With DFT-r2SCAN, we obtain for monoclinic Lu2O5Ru in P21/c an average volume per atom of 12 A^3/atom.